Calculations on In6GaP2Sb5 (space group R3m) with r²SCAN yield a lattice constant a of 4.468 Å, a lattice constant c of 76.82 Å, a density of 5.361 g/cm³ and a mean distance to the nearest neighbour of 2.685 Å.
With PET-OMat-S (machine-learned potential), we obtain for SnHg4SeTe4 (space group Imm2) a lowest optical phonon at the zone centre (negative if imaginary) of 15.15 cm⁻¹.
With HSE, we obtain for CsNa2P (space group R-3m) an electron effective mass of 0.17 electron masses.
With SOGGA11-X, we obtain for Tl4CdHgSi2Se8 (space group P-42m) (remark: doubtful) an extinction coefficient at 589 nm of 0.000.